{"compound": "Zr3Ni2PdAl3", "space_group": "P-62m, No. 189", "method": "r2SCAN meta-GGA", "enthalpy of formation [eV per atom]": -0.71}
{"compound": "Ga5N2P2As", "space_group": "Imm2, No. 44", "method": "r2SCAN meta-GGA", "enthalpy of formation [eV per atom]": -0.34}
{"compound": "Au2Ag8Zn", "space_group": "C2/m", "method": "r2SCAN meta-GGA", "enthalpy of formation [eV per atom]": -0.04}
{"compound": "Sc5As4S", "space_group": "I4/m, No. 87", "method": "HSE06 hybrid DFT", "remark": "doubtful: it includes the strain energy of another functional's geometry", "enthalpy of formation [eV per atom]": -1.72}
{"compound": "Co3Rh2NiAl6", "space_group": "Immm, No. 71", "method": "r2SCAN meta-GGA", "remark": "doubtful: it includes the strain energy of another functional's geometry", "enthalpy of formation [eV per atom]": -0.75}
{"compound": "Sc6Au5Ga", "space_group": "Cmmm, No. 65", "method": "vdW-DF3-opt1", "remark": "doubtful: it includes the strain energy of another functional's geometry", "enthalpy of formation [eV per atom]": -0.82}
{"compound": "AcZn2VN4", "space_group": "I-42m", "method": "HSE06 hybrid DFT", "enthalpy of formation [eV per atom]": -0.72}
{"compound": "VFe2Sn3", "space_group": "Cmmm, No. 65", "method": "DFT (PBEsol)", "enthalpy of formation [eV per atom]": -0.03}